Hg3SnS4 (space group Pm-3m, cubic) | LDA | bulk modulus 97 GPa
Cd3Zn2Te5 (space group I-4m2, tetragonal) | LDA | bulk modulus 54 GPa
TaCo4Ga3 (space group I4/mmm, tetragonal) | PET-OMat-S (machine-learned potential) | bulk modulus 169 GPa
Cu2ZnSiSe2Te2 (space group C2, monoclinic) | r²SCAN | bulk modulus 63 GPa
Sr2MgAl7 (space group P-4m2, tetragonal) | GGA-PBEsol | bulk modulus 54 GPa
Hf2Si (dihafnium silicide) (space group Pnma, orthorhombic) | GGA-PBEsol | bulk modulus 141 GPa
KTaO2 (space group P63/mmc, hexagonal) | MACE-MPA-0 (machine-learned potential) | bulk modulus 138 GPa
Co7Cu (space group Fm-3m, cubic) | EAM (force field) | bulk modulus 172 GPa
ZnCdTe2 (space group P-4m2) | GGA-PBEsol | bulk modulus 46 GPa
TiNiCu4Al2 (space group Pmmm) | GGA-PBEsol | bulk modulus 150 GPa
Pb3SnSeTe3 (space group R3m, rhombohedral) | MACE-MPA-0 (machine-learned potential) | bulk modulus 36 GPa
Rh8Ge (space group I4/mmm, tetragonal) | PET-OMat-S (machine-learned potential) | bulk modulus 229 GPa
La3Cu2O7 (space group I4/mmm, tetragonal) | GGA-PBEsol | bulk modulus 174 GPa
Hf4C3O (space group Cmmm, orthorhombic) | MACE-MPA-0 (machine-learned potential) | bulk modulus 266 GPa
Mg3InSn4 (space group Pmmm, orthorhombic) | PET-MAD-S 1.6 (machine-learned potential) | bulk modulus 45 GPa
TiCuPtAl (space group F-43m, cubic) | SevenNet-0 (machine-learned potential) (remark: doubtful: it relaxed to a cell whose proportions differ from the given one's by over 8%) | bulk modulus 170 GPa